DFT results

formula & symmetry & system & experiment & method & remark & result \\
\hline
BaTe3 & P-421m & - & - & r2SCAN+rVV10 & - & computed band gap 0.82 eV \\
gallium mononitride (GaN) & #160 & at 2.5 GPa & GaN (wurtzite, P63mc) at ambient pressure: band gap = 3.44 eV (300 K) & CAM-B3LYP & - & computed smallest direct gap 6.251 eV \\
NbPd2 & Immm & - & - & DFT (LDA) & - & lowest optical phonon at the zone centre (negative if imaginary) 140.9 cm⁻¹ \\
Sr3Sc2O6 & I4/mmm & +2.4% biaxial strain in the (001) plane, other dimensions held & - & DFT (PBEsol) & without LO-TO splitting & top optical phonon 672 cm⁻¹ \\
Mn$_4$Fe$_3$Ni & #123 & - & - & PBEsol+DMFT & - & largest lasting moment of a d shell in the paramagnet 3.253 μB; largest instantaneous moment of a d shell 3.482 μB \\
scandium monotelluride (ScTe) & #194 & - & - & WC & without LO-TO splitting & top optical phonon 231 cm⁻¹ \\
Ca3Ag2Ga & Cmmm & - & - & DFT (r2SCAN) & - & density 4.540 g/cm³; mean distance to the nearest neighbour 3.158 Å; lattice constant a 5.237 Å; lattice constant b 15.67 Å; lattice constant c 3.616 Å; mean distance from the Ga site to its 8 nearest neighbours 3.166 Å \\
BaCaS2O8 & R-3 & - & - & r2SCAN+D4 & - & mean electron mass 0.49 electron masses \\